Relaxed structures from a DFT study of Hf on Zn's site in MgZnSe2 (P-4m2)

They can include metastable forms and reference structures, such as a clean host or a free molecule. Learned potentials proposed many of the starting structures, and made any amorphous part.

A periodic cell (HfMg12Se24Zn11, charge +2), relaxed in r2SCAN+rVV10 with forces of up to 0.11 eV/Å left:
48
Lattice="-4.0806 -8.1612 -5.8158 4.0806 -8.1612 5.8158 -8.1612 4.0806 5.8158" pbc="T T T"
Hf -2.043 -6.111 -2.909
Zn -6.262 -6.111 -2.823
Se -2.058 -12.257 -1.535
Se -6.117 -8.162 -1.534
Se -2.046 -8.225 -1.529
Se -6.101 -4.048 -1.536
Se -2.05 -4.005 -1.522
Mg -8.162 -4.121 -0.065
Mg -8.157 -8.154 -0.004
Mg -4.149 -8.149 0.055
Mg -4.146 -4.074 0.067
Se -0.057 -14.276 1.496
Se -4.078 -10.199 1.514
Se -0.022 -10.219 1.516
Se -8.14 -6.101 1.51
Se -4.066 -6.112 1.534
Se -0.01 -6.12 1.525
Se -8.102 -2.018 1.51
Se -4.065 -2.011 1.517
Se -0.02 -2.02 1.514
Zn -10.196 -6.261 2.789
Zn -6.129 -10.188 2.864
Zn -2.063 -10.165 2.896
Zn -6.105 -6.118 2.901
Zn -2.033 -6.104 2.922
Zn -2.047 -2.05 2.918
Zn -5.979 -2.024 3.016
Se -6.112 -12.213 4.261
Se -6.117 -8.161 4.259
Se -2.03 -8.15 4.282
Se 2.025 -8.132 4.288
Se -6.126 -4.086 4.288
Se -2.048 -4.072 4.285
Se -6.123 0.04 4.289
Mg -8.155 -8.095 5.727
Mg -4.082 -8.076 5.742
Mg -0.013 -8.139 5.812
Mg -4.075 -4.062 5.809
Mg -0.019 -4.056 5.801
Mg -8.104 -4.076 5.862
Mg -8.102 -0.003 5.862
Se -4.067 -6.109 7.331
Se -0.011 -6.098 7.317
Se -4.087 -2.027 7.323
Zn -6.121 -5.961 8.626
Zn -2.03 -6.092 8.709
Zn -6.113 -2.034 8.691
Mg -4.068 -4.138 11.549

A periodic cell (HfMg12Se24Zn11), relaxed in r2SCAN+rVV10:
48
Lattice="-4.0806 -8.1612 -5.8158 4.0806 -8.1612 5.8158 -8.1612 4.0806 5.8158" pbc="T T T"
Zn -6.244 -6.132 -2.83
Se -2.041 -8.01 -1.623
Se -1.989 -12.194 -1.499
Se -6.103 -8.157 -1.477
Se -6.089 -4.046 -1.544
Se -2 -4.056 -1.279
Mg -8.158 -4.118 -0.085
Mg -4.04 -12.217 -0.006
Mg -8.148 -8.139 0.041
Mg -4.034 -8.129 0.013
Mg -0.019 -8.061 -0.008
Mg -4.156 -4.047 0.109
Se -0.165 -14.339 1.474
Se -4.101 -10.182 1.508
Se -0.121 -10.082 1.474
Se -8.159 -6.07 1.521
Se -7.958 -2.085 1.498
Se -4.025 -1.957 1.534
Se -4.068 -6.109 1.554
Se 0 -6.108 1.607
Se 0.034 -1.955 1.553
Hf -10.186 -1.679 2.684
Zn -6.164 -10.186 2.83
Zn -2.084 -10.118 2.914
Zn -10.177 -6.099 2.931
Zn -6.118 -6.11 2.894
Zn -1.998 -2.029 2.926
Zn 2.035 -6.156 3.048
Zn -2.043 -6.129 2.971
Zn -5.935 -2.013 3.034
Se 1.978 -8.265 4.176
Se -6.157 -8.159 4.209
Se -6.145 -12.181 4.296
Se -6.117 -4.078 4.309
Se -2.019 -4.052 4.303
Se -6.109 0.052 4.325
Se -2.118 -8.147 4.371
Mg 3.946 -8.211 5.668
Mg 0.047 -8.099 5.743
Mg -4.061 -4.032 5.821
Mg -8.084 -8.097 5.869
Mg -4.217 -8.09 5.87
Mg -8.043 0.017 5.98
Se -0.019 -6.099 7.343
Se -4.02 -6.025 7.34
Se -4.147 -2.01 7.344
Zn -6.163 -7.211 7.808
Zn -2.035 -6.068 8.731

A periodic cell (HfMg12Se24Zn11, atomic moments summing to 1.1 μB), relaxed in r2SCAN+rVV10 with forces of up to 0.11 eV/Å left:
48
Lattice="-4.0806 -8.1612 -5.8158 4.0806 -8.1612 5.8158 -8.1612 4.0806 5.8158" pbc="T T T"
Mg -4.056 -8.195 -5.772
Zn -6.11 -6.131 -2.91
Hf -1.861 -6.132 -2.557
Se -2.003 -12.268 -1.482
Se -2.165 -8.462 -1.506
Se -6.104 -8.186 -1.544
Se -6.105 -4.071 -1.545
Se -2.167 -3.794 -1.515
Mg -4.061 -12.243 0.014
Mg 0.031 -12.205 0.043
Mg -8.144 -4.094 -0.031
Mg -4.156 -8.204 0.078
Mg -4.15 -4.056 0.076
Se -0.036 -10.059 1.416
Se 0.004 -2.182 1.409
Se -8.12 -6.131 1.509
Se -4.049 -6.13 1.543
Se -8.041 -2.055 1.52
Se 0.067 -14.281 1.576
Se -4.084 -10.232 1.578
Se 0.035 -6.122 1.649
Se -4.006 -2.018 1.55
Zn -10.225 -6.319 2.765
Zn -6.124 -10.214 2.939
Zn -1.995 -10.174 2.891
Zn -6.098 -6.127 2.934
Zn -1.944 -2.075 2.885
Zn -6.017 -2.041 2.934
Zn -2.017 -6.12 2.962
Se -6.123 -12.249 4.311
Se -6.11 -8.168 4.311
Se -2.024 -8.17 4.32
Se 2.07 -8.122 4.336
Se -6.087 -4.088 4.294
Se -2.021 -4.072 4.318
Se -6.103 -0.001 4.294
Mg -8.223 -3.835 5.674
Mg -8.23 -0.245 5.679
Mg -4.069 -8.154 5.819
Mg 0.018 -8.152 5.835
Mg -4.064 -4.073 5.833
Mg -4.062 -0.014 5.801
Se -4.077 -6.116 7.349
Se 0.003 -6.116 7.36
Se -4.066 -2.034 7.357
Zn -6.188 -5.918 8.599
Zn -2.037 -6.126 8.742
Zn -6.071 -2.035 8.784

A periodic cell (HfMg12Se24Zn11, charge -2), relaxed in r2SCAN+rVV10 with forces of up to 0.10 eV/Å left:
48
Lattice="-4.0806 -8.1612 -5.8158 4.0806 -8.1612 5.8158 -8.1612 4.0806 5.8158" pbc="T T T"
Zn -1.982 -10.136 -2.795
Zn -6.241 -6.166 -2.804
Se -2.041 -7.92 -1.642
Se -1.902 -12.212 -1.466
Se -6.086 -4.052 -1.524
Se -6.127 -8.197 -1.417
Se -2.005 -3.922 -1.344
Mg -8.159 -4.026 -0.063
Mg -3.975 -12.26 0.003
Mg -4.005 -8.115 -0.001
Mg -0.039 -8.056 -0.024
Mg -8.183 -8.13 0.078
Mg -4.061 -4.004 0.063
Mg 0.005 -4.045 0.134
Se -0.291 -14.362 1.428
Se -0.171 -10.088 1.436
Se -4.071 -10.195 1.487
Se -4.026 -6.071 1.517
Se -8.187 -6.023 1.487
Se -7.864 -2.056 1.512
Se 0.01 -6.096 1.604
Se -3.993 -1.968 1.586
Se 0.077 -1.969 1.584
Hf -10.23 -1.687 2.5
Zn -6.152 -10.207 2.801
Zn -6.112 -6.058 2.804
Zn -2.067 -10.11 2.95
Zn -1.955 -2.036 2.935
Zn -2.032 -6.156 2.977
Zn 2.033 -6.149 3.073
Zn -5.946 -2.03 3.059
Se -6.135 -8.126 4.044
Se 1.937 -8.251 4.2
Se -6.153 -12.175 4.298
Se -6.096 -4.121 4.335
Se -1.975 -4.071 4.314
Se -2.184 -8.144 4.404
Se -6.134 0.056 4.368
Mg 3.928 -8.233 5.682
Mg -0.003 -8.127 5.777
Mg -4.036 -4.073 5.823
Mg -7.887 -8.174 5.898
Mg -4.406 -8.181 5.911
Se -4.012 -6.063 7.319
Se -4.156 -2.041 7.335
Se -0.056 -6.118 7.381
Zn -6.19 -7.202 7.846
Zn -2.081 -6.084 8.767

A periodic cell (HfMg12Se24Zn11, charge -2, atomic moments summing to 1.2 μB), relaxed in r2SCAN+rVV10 with forces of up to 0.19 eV/Å left:
48
Lattice="-4.0806 -8.1612 -5.8158 4.0806 -8.1612 5.8158 -8.1612 4.0806 5.8158" pbc="T T T"
Zn -6.238 -6.149 -2.851
Zn -1.975 -10.151 -2.813
Se -2.045 -7.988 -1.611
Se -6.081 -4.057 -1.557
Se -1.908 -12.191 -1.458
Se -6.12 -8.169 -1.447
Se -1.991 -3.933 -1.308
Mg -8.129 -4.059 -0.056
Mg -3.985 -12.244 0.003
Mg -4.017 -8.128 0.006
Mg -0.027 -8.045 -0.034
Mg -4.078 -4.007 0.044
Mg -8.164 -8.138 0.061
Mg 0.047 -4.057 0.113
Se -0.337 -14.421 1.372
Se -0.186 -10.045 1.446
Se -4.1 -10.195 1.506
Se -8.16 -6.06 1.506
Se -4.049 -6.076 1.522
Se -7.844 -2.106 1.475
Se 0.012 -6.088 1.603
Se -3.983 -1.966 1.564
Se 0.09 -1.994 1.573
Hf -10.261 -1.667 2.538
Zn -6.166 -10.199 2.829
Zn -2.077 -10.09 2.942
Zn -6.105 -6.081 2.855
Zn -1.947 -2.021 2.92
Zn -2.038 -6.153 2.968
Zn -5.952 -2.011 2.998
Zn 2.03 -6.132 3.074
Se -6.141 -8.141 4.123
Se 1.923 -8.248 4.169
Se -6.142 -12.182 4.317
Se -6.079 -4.085 4.321
Se -1.974 -4.057 4.3
Se -6.105 0.053 4.343
Se -2.195 -8.129 4.41
Mg 3.91 -8.265 5.66
Mg -0.003 -8.123 5.758
Mg -4.024 -4.057 5.824
Mg -7.93 -8.169 5.977
Mg -4.376 -8.172 5.998
Se -4.014 -6.015 7.346
Se -4.153 -2.025 7.342
Se -0.059 -6.113 7.358
Zn -6.205 -7.215 7.868
Zn -2.068 -6.067 8.748

A periodic cell (HfMg12Se24Zn11, charge -4), relaxed in r2SCAN+rVV10 with forces of up to 0.11 eV/Å left:
48
Lattice="-4.0806 -8.1612 -5.8158 4.0806 -8.1612 5.8158 -8.1612 4.0806 5.8158" pbc="T T T"
Hf -2.081 -6.138 -2.341
Zn -4.835 -6.116 -2.043
Se -2.079 -8.678 -1.738
Se -2.088 -3.609 -1.738
Se -1.979 -12.253 -1.473
Se -6.018 -8.298 -1.529
Se -6.067 -3.983 -1.505
Mg -0.249 -4.484 -0.178
Mg -3.828 -7.743 -0.11
Mg -0.352 -7.685 -0.121
Mg -8.135 -4.119 -0.105
Mg -3.874 -4.343 -0.042
Mg -4.031 -12.236 0.1
Mg 0.026 -12.181 0.084
Se -0.032 -2.27 1.303
Se 0.087 -14.331 1.386
Se -0.116 -9.963 1.366
Se -8.077 -6.205 1.382
Se -8.356 -2.099 1.377
Se -4.013 -10.04 1.463
Se -4.042 -2.22 1.484
Se -4.096 -6.106 1.843
Se 0.088 -6.083 1.822
Zn -10.218 -6.457 2.565
Zn -6.037 -10.184 2.829
Zn -2.035 -2.059 2.758
Zn -2.027 -10.154 2.917
Zn -6.195 -6.085 3.026
Zn -1.997 -6.097 3.102
Zn -7.455 -2.039 3.699
Se -6.082 -12.281 4.148
Se -6.157 -8.194 4.3
Se 2.101 -8.153 4.327
Se -6.151 0.045 4.261
Se -1.976 -8.182 4.405
Se -6.233 -4.11 4.425
Se -1.965 -4 4.362
Mg -4.036 -0.068 5.632
Mg -4.09 -4.006 5.721
Mg -4.096 -8.192 5.795
Mg -8.052 3.981 5.776
Mg 0.079 -8.263 5.97
Se -4.054 -6.068 7.203
Se 0.109 -6.14 7.34
Se -4.065 -2.015 7.331
Zn -6.185 -5.796 8.411
Zn -1.95 -6.188 8.563
Zn -6.007 -2.039 8.867

A periodic cell (HfMg12Se24Zn11, charge -3, atomic moments summing to 0.5 μB), relaxed in r2SCAN+rVV10 with forces of up to 0.11 eV/Å left:
48
Lattice="-4.0806 -8.1612 -5.8158 4.0806 -8.1612 5.8158 -8.1612 4.0806 5.8158" pbc="T T T"
Hf -2.068 -6.137 -2.399
Zn -4.816 -6.112 -2.016
Se -2.053 -8.62 -1.577
Se -6.086 -8.279 -1.58
Se -2.068 -3.662 -1.576
Se -1.992 -12.273 -1.494
Se -6.115 -3.989 -1.549
Mg -4.015 -7.927 -0.103
Mg -0.111 -7.848 -0.121
Mg -8.164 -4.114 -0.117
Mg -4.032 -4.187 -0.016
Mg -4.038 -12.257 0.083
Se 0.093 -14.31 1.392
Se -0.05 -10.035 1.409
Se -8.086 -6.177 1.402
Se 0.017 -2.196 1.372
Se -8.347 -2.092 1.379
Se -4.053 -10.084 1.472
Se -4.103 -2.155 1.532
Se -4.014 -6.116 1.712
Se 0.024 -6.098 1.737
Zn -10.184 -6.388 2.667
Zn -2.055 -2.081 2.743
Zn -6.082 -10.198 2.838
Zn -2.033 -10.147 2.886
Zn -6.121 -6.118 2.928
Zn -2.006 -6.108 3.113
Zn -7.438 -2.038 3.716
Se -6.118 -12.276 4.156
Se -6.117 0.057 4.221
Se -6.137 -8.176 4.255
Se 2.065 -8.13 4.332
Se -6.132 -4.129 4.308
Se -1.968 -4.012 4.344
Se -1.985 -8.189 4.385
Mg -4.074 -4.03 5.738
Mg -8.233 -0.273 5.665
Mg -4.055 -0.049 5.658
Mg -4.099 -8.185 5.784
Mg -8.083 4.011 5.775
Mg -8.123 -8.112 5.851
Mg 0.052 -8.23 5.978
Se -4.083 -6.089 7.233
Se 0.11 -6.122 7.349
Se -4.093 -2.02 7.313
Zn -1.958 -6.154 8.542
Zn -6.159 -5.862 8.526
Zn -6.059 -2.048 8.809

A periodic cell (HfMg12Se24Zn11, charge -1, atomic moments summing to 0.6 μB), relaxed in r2SCAN+rVV10 with forces of up to 0.12 eV/Å left:
48
Lattice="-4.0806 -8.1612 -5.8158 4.0806 -8.1612 5.8158 -8.1612 4.0806 5.8158" pbc="T T T"
Zn -1.999 -10.164 -2.844
Zn -6.252 -6.15 -2.825
Se -2.036 -8 -1.616
Se -1.936 -12.194 -1.477
Se -6.116 -8.169 -1.451
Se -6.083 -4.059 -1.535
Se -1.999 -3.948 -1.336
Mg -8.147 -4.072 -0.072
Mg -4.001 -12.241 0.001
Mg -4.023 -8.123 0.011
Mg -0.019 -8.057 -0.01
Mg -8.164 -8.14 0.058
Mg 0.038 -4.058 0.131
Mg -4.083 -4.021 0.065
Se -0.268 -14.361 1.441
Se -4.083 -10.192 1.503
Se -0.153 -10.078 1.461
Se -8.167 -6.054 1.504
Se -4.055 -6.083 1.532
Se -7.879 -2.08 1.496
Se 0.006 -6.094 1.605
Se -4.003 -1.968 1.562
Se 0.055 -1.972 1.567
Hf -10.215 -1.702 2.555
Zn -6.156 -10.201 2.812
Zn -6.114 -6.077 2.85
Zn -2.072 -10.114 2.942
Zn -1.973 -2.029 2.931
Zn -2.04 -6.15 2.967
Zn -5.939 -2.025 3.03
Zn 2.033 -6.136 3.06
Se -6.142 -8.143 4.118
Se 1.943 -8.23 4.2
Se -6.149 -12.177 4.308
Se -6.097 -4.091 4.322
Se -1.987 -4.064 4.303
Se -6.122 0.04 4.347
Se -2.165 -8.142 4.389
Mg 3.927 -8.225 5.68
Mg 0.003 -8.115 5.768
Mg -4.037 -4.054 5.821
Mg -7.965 -8.138 5.905
Mg -4.325 -8.139 5.914
Se -4.014 -6.034 7.338
Se -4.148 -2.027 7.34
Se -0.051 -6.107 7.369
Zn -6.178 -7.193 7.843
Zn -2.065 -6.08 8.758

A periodic cell (HfMg12Se24Zn11, charge +1, atomic moments summing to 0.7 μB), relaxed in r2SCAN+rVV10 with forces of up to 0.11 eV/Å left:
48
Lattice="-4.0806 -8.1612 -5.8158 4.0806 -8.1612 5.8158 -8.1612 4.0806 5.8158" pbc="T T T"
Zn -6.249 -6.111 -2.853
Hf -2.051 -6.112 -2.919
Se -2.053 -12.264 -1.537
Se -2.048 -8.262 -1.539
Se -6.118 -8.163 -1.526
Se -6.116 -4.051 -1.526
Se -2.056 -3.962 -1.541
Mg -8.152 -8.155 -0.001
Mg -4.119 -8.151 0.034
Mg -8.163 -4.09 -0.034
Mg -4.118 -4.07 0.04
Se -0.119 -14.269 1.511
Se -4.084 -10.2 1.514
Se -0.028 -10.204 1.5
Se -8.127 -6.106 1.505
Se -4.062 -6.111 1.526
Se -0.014 -6.117 1.509
Se -8.049 -2.018 1.53
Se -4.036 -2.017 1.515
Se 0.001 -2.022 1.501
Zn -10.183 -6.226 2.826
Zn -6.132 -10.191 2.875
Zn -2.059 -10.178 2.894
Zn -6.102 -6.114 2.903
Zn -2.029 -6.107 2.915
Zn -2.016 -2.04 2.905
Zn -5.992 -2.022 2.975
Se -6.118 -12.212 4.28
Se -6.115 -8.162 4.272
Se -2.033 -8.154 4.28
Se 2.024 -8.115 4.282
Se -6.113 -4.083 4.293
Se -2.036 -4.069 4.279
Se -6.119 0.031 4.303
Mg -8.16 -8.122 5.753
Mg -4.076 -8.11 5.769
Mg -0.009 -8.14 5.813
Mg -8.13 -4.073 5.83
Mg -4.066 -4.069 5.806
Mg -0.011 -4.069 5.806
Mg -8.138 0.004 5.835
Se -4.079 -6.107 7.328
Se -0.046 -6.104 7.331
Se -4.085 -2.033 7.322
Zn -6.135 -5.992 8.648
Zn -2.059 -6.1 8.724
Zn -6.12 -2.029 8.693
Mg -4.081 -4.101 11.574

A periodic cell (HfMg24Se48Zn23, charge +2), relaxed in r2SCAN+rVV10:
96
Lattice="0 8.1612 11.6317 8.1612 -12.2419 0 8.1612 12.2419 0" pbc="T T T"
Mg 8.172 4.089 0
Se 8.112 -10.2 1.499
Se 8.151 -6.122 1.516
Se 4.1 -2.039 1.522
Se 8.168 -2.046 1.524
Se 12.24 -2.043 1.524
Se 4.128 2.047 1.508
Se 8.181 2.037 1.514
Se 12.225 2.039 1.513
Se 4.098 6.124 1.52
Se 8.169 6.122 1.523
Se 12.24 6.123 1.523
Se 8.148 10.202 1.52
Zn 10.203 -5.958 2.806
Zn 10.204 10.031 2.803
Zn 6.102 -6.103 2.896
Zn 6.149 -2.063 2.902
Zn 10.204 -2.021 2.899
Hf 2.038 2.043 2.918
Zn 10.203 2.04 2.931
Zn 6.146 6.142 2.898
Zn 10.205 6.097 2.899
Zn 6.099 10.18 2.901
Zn 6.283 2.041 3.01
Zn 14.125 2.039 3.005
Se 6.122 -4.085 4.286
Se 10.204 -4.058 4.298
Se 6.122 -0.016 4.291
Se 10.202 0.001 4.29
Se 14.283 -0.016 4.29
Se 2.04 4.138 4.313
Se 6.124 4.098 4.292
Se 10.204 4.079 4.293
Se 14.284 4.097 4.29
Se 10.204 8.134 4.298
Se 6.125 8.16 4.286
Se 10.2 12.182 4.306
Mg 8.153 -4.073 5.813
Mg 8.178 0.003 5.826
Mg 12.226 0.003 5.825
Mg 8.179 4.086 5.833
Mg 12.228 4.082 5.831
Mg 8.155 8.147 5.816
Mg 12.252 8.145 5.816
Mg 4.093 8.169 5.813
Mg 4.157 -0.01 5.89
Mg 4.162 4.089 5.894
Mg 16.241 4.09 5.897
Mg 8.082 12.232 5.894
Se 8.162 -2.039 7.336
Se 8.157 2.04 7.34
Se 12.251 2.038 7.341
Se 8.168 6.122 7.344
Se 12.239 6.118 7.343
Se 4.086 10.203 7.335
Se 8.169 10.181 7.348
Se 12.235 10.181 7.345
Se 8.165 -6.1 7.353
Se 4.074 2.039 7.359
Se 4.082 6.141 7.351
Se 8.17 14.281 7.361
Zn 6.126 -2.042 8.707
Zn 10.205 -2.035 8.691
Zn 6.135 2.047 8.732
Zn 10.203 2.061 8.701
Zn 2.045 6.108 8.724
Zn 6.135 6.116 8.718
Zn 10.203 6.116 8.727
Zn 14.271 6.115 8.718
Zn 6.117 10.197 8.712
Zn 10.203 10.193 8.739
Zn 6.108 14.289 8.736
Zn 10.204 14.283 8.756
Se 6.1 -0.007 10.093
Se 10.205 0 10.081
Se 2.043 4.087 10.111
Se 6.119 4.083 10.101
Se 10.203 4.075 10.104
Se 14.287 4.083 10.104
Se 2.045 8.172 10.087
Se 6.139 8.163 10.097
Se 10.203 8.156 10.105
Se 14.267 8.166 10.093
Se 6.143 12.234 10.096
Se 10.203 12.236 10.104
Mg 8.155 0.079 11.545
Mg 8.154 20.324 11.548
Mg 4.088 4.067 11.619
Mg 8.161 4.096 11.612
Mg 12.244 4.098 11.613
Mg 4.092 8.089 11.557
Mg 8.173 8.147 11.628
Mg 12.233 8.149 11.627
Mg 4.089 12.325 11.55
Mg 12.234 12.252 11.63
Mg 8.157 16.307 11.619

A periodic cell (HfMg24Se48Zn23), relaxed in r2SCAN+rVV10:
96
Lattice="0 8.1612 11.6317 8.1612 -12.2419 0 8.1612 12.2419 0" pbc="T T T"
Mg 8.228 -8.133 0.035
Mg 4.074 -4.091 0.001
Mg 8.149 0.001 0.011
Mg 12.198 0 0.005
Mg 3.973 4.114 0.039
Se 7.977 -10.303 1.471
Se 8.056 -6.05 1.483
Se 4.069 -2.05 1.534
Se 8.162 -2.008 1.543
Se 12.204 -2.01 1.538
Se 4.257 1.95 1.485
Se 8.193 2.055 1.523
Se 12.204 2.055 1.518
Se 8.16 6.12 1.53
Se 12.212 6.122 1.533
Se 4.147 6.194 1.486
Se 8.136 10.189 1.523
Zn 10.178 -7.235 2.001
Hf 2.033 2.38 2.672
Zn 6.088 -6.096 2.911
Zn 6.129 -2.057 2.903
Zn 10.204 2.043 2.939
Zn 6.124 6.144 2.905
Zn 10.187 6.135 2.912
Zn 6.079 10.181 2.888
Zn 10.183 10.198 2.885
Zn 10.186 -2.109 3.011
Zn 6.284 2.021 3.012
Zn 14.13 2.015 2.996
Se 10.167 -4.185 4.185
Se 2.026 0.091 4.197
Se 6.092 -4.074 4.304
Se 6.116 -0.02 4.321
Se 10.194 0.013 4.306
Se 14.271 -0.027 4.311
Se 6.113 4.089 4.298
Se 10.198 4.096 4.298
Se 14.286 4.084 4.29
Se 6.099 8.167 4.297
Se 10.171 8.187 4.288
Se 2.039 4.049 4.553
Mg 8.222 -4.064 5.732
Mg 3.962 8.164 5.717
Mg 4.048 0.027 5.809
Mg 8.173 -0.004 5.847
Mg 12.22 -0.02 5.843
Mg 8.167 4.093 5.829
Mg 12.234 4.083 5.819
Mg 8.127 8.184 5.814
Mg 12.216 8.181 5.815
Mg 8.168 12.262 5.809
Mg 16.221 4.079 5.943
Mg 4.178 4.074 5.953
Se 8.136 -6.071 7.348
Se 8.122 -2.063 7.325
Se 12.244 2.046 7.333
Se 8.14 2.054 7.345
Se 8.149 6.14 7.332
Se 12.212 6.131 7.325
Se 4.074 6.171 7.347
Se 4.076 10.162 7.319
Se 8.148 10.226 7.332
Se 12.203 10.227 7.327
Se 4.09 2.009 7.402
Se 8.132 14.251 7.393
Zn 6.092 -2.009 8.703
Zn 10.185 -2.046 8.651
Zn 10.197 2.053 8.698
Zn 2.024 6.117 8.705
Zn 6.113 6.133 8.71
Zn 10.184 6.126 8.72
Zn 14.251 6.124 8.699
Zn 6.095 10.226 8.706
Zn 10.177 10.222 8.722
Zn 6.142 2.022 8.785
Zn 6.082 14.257 8.771
Zn 10.185 14.285 8.754
Se 10.184 -0.012 10.021
Se 6.146 -0.022 10.136
Se 2.025 4.094 10.114
Se 6.107 4.104 10.103
Se 10.186 4.086 10.095
Se 14.265 4.098 10.092
Se 2.017 8.175 10.092
Se 6.134 8.174 10.083
Se 10.175 8.175 10.092
Se 14.21 8.171 10.069
Se 6.057 12.22 10.137
Se 10.182 12.243 10.129
Mg 16.26 8.054 11.533
Mg 8.15 4.136 11.63
Mg 12.224 4.131 11.624
Mg 4.083 8.061 11.551
Mg 8.115 12.256 11.623
Mg 12.246 12.259 11.626
Mg 8.132 16.309 11.629

A periodic cell (HfMg24Se48Zn23, charge -1, atomic moments summing to 0.6 μB), relaxed in r2SCAN+rVV10:
96
Lattice="0 8.1612 11.6317 8.1612 -12.2419 0 8.1612 12.2419 0" pbc="T T T"
Mg 8.152 0.024 0.009
Mg 12.211 0.02 0.007
Mg 8.369 -8.181 0.083
Mg 3.84 4.055 0.088
Se 7.878 -10.317 1.464
Se 8.049 -6.034 1.46
Se 4.071 -2.043 1.521
Se 8.164 -1.992 1.539
Se 12.2 -2 1.532
Se 4.339 1.94 1.485
Se 8.201 2.066 1.527
Se 12.186 2.067 1.523
Se 8.16 6.125 1.522
Se 12.213 6.128 1.521
Se 4.148 6.193 1.476
Se 8.142 10.191 1.521
Zn 10.169 -7.235 2.032
Hf 2.02 2.345 2.538
Zn 6.102 -6.095 2.891
Zn 6.126 -2.05 2.9
Zn 10.196 2.067 2.941
Zn 6.11 6.135 2.894
Zn 10.186 6.151 2.9
Zn 6.081 10.186 2.891
Zn 10.189 10.23 2.906
Zn 10.185 -2.076 3.011
Zn 6.27 2.006 3.013
Zn 14.119 2.01 3.009
Se 10.172 -4.144 4.189
Se 2.031 0.114 4.178
Se 6.092 -4.072 4.297
Se 6.128 -0.038 4.341
Se 10.189 0.04 4.315
Se 14.256 -0.038 4.333
Se 6.107 4.091 4.302
Se 10.196 4.12 4.299
Se 14.295 4.097 4.291
Se 6.101 8.166 4.294
Se 10.177 8.192 4.293
Se 2.044 4.131 4.481
Mg 8.216 -4.071 5.724
Mg 3.97 8.16 5.718
Mg 4.033 0.042 5.791
Mg 8.15 4.118 5.809
Mg 12.249 4.114 5.798
Mg 8.13 8.203 5.817
Mg 12.221 8.201 5.814
Mg 8.187 12.281 5.79
Mg 8.171 -0.003 5.857
Mg 12.213 -0.009 5.852
Mg 4.114 4.072 5.904
Mg 8.13 16.321 5.896
Se 8.141 -6.074 7.336
Se 8.119 -2.073 7.318
Se 8.129 2.079 7.319
Se 12.261 2.077 7.312
Se 12.216 6.149 7.319
Se 4.071 6.163 7.339
Se 8.156 6.153 7.329
Se 4.08 10.16 7.314
Se 8.147 10.248 7.337
Se 12.21 10.248 7.329
Se 4.098 2.017 7.398
Se 8.134 14.264 7.389
Zn 10.182 -2.048 8.644
Zn 10.197 2.094 8.648
Zn 6.098 -1.984 8.716
Zn 2.026 6.13 8.702
Zn 6.11 6.138 8.698
Zn 10.188 6.146 8.715
Zn 14.26 6.134 8.689
Zn 10.18 10.234 8.723
Zn 6.092 10.254 8.726
Zn 10.193 14.285 8.743
Zn 6.145 2.013 8.787
Zn 6.086 14.249 8.775
Se 10.187 0.024 9.925
Se 2.028 4.098 10.106
Se 6.107 4.111 10.091
Se 10.189 4.108 10.082
Se 14.265 4.106 10.083
Se 2.021 8.181 10.101
Se 6.146 8.175 10.072
Se 10.181 8.187 10.098
Se 14.209 8.175 10.058
Se 10.188 12.251 10.135
Se 6.21 -0.011 10.164
Se 6 12.234 10.166
Mg 16.251 8.074 11.54
Mg 4.076 4.08 11.627
Mg 12.227 4.132 11.622
Mg 8.15 4.151 11.619
Mg 4.101 8.096 11.559
Mg 8.098 12.257 11.616
Mg 12.275 12.26 11.616
Mg 8.134 16.315 11.622
